{"compound": "rhombohedral In4C2Sn", "space_group": "No. 160", "method": "rev-vdW-DF2", "computed band gap [eV]": 0.00}
{"compound": "trigonal InGaAlAs3", "space_group": "No. 156", "method": "HSE06@PBE", "computed band gap [eV]": 0.90}
{"compound": "rhombohedral perovskite KNbO3", "method": "GGA-PBEsol", "computed band gap [eV]": 2.17}
{"compound": "39R-SiC", "system": "+3% biaxial strain in the (11-20) plane", "method": "PBE+D3(BJ)", "computed band gap [eV]": 1.55, "measured": "unstrained SiC (6H, P63mc): band gap 2.86 eV (300 K)"}
{"compound": "monoclinic AsPN2I4", "space_group": "No. 8", "method": "HSE06", "computed band gap [eV]": 1.96}
{"compound": "Sn3Ge8Si3", "space_group": "Cm", "system": "+0.75% uniaxial strain along [001]", "method": "GGA-PBE", "computed band gap [eV]": 0.00}
{"compound": "3R-WS2", "method": "HSEsol", "computed band gap [eV]": 1.51, "measured": "optical gap 2.07 eV (3R)"}
{"compound": "Hg4S2SeTe", "space_group": "P3m1", "system": "on the lattice of Cd4S2SeTe", "method": "LDA", "computed band gap [eV]": 0.00}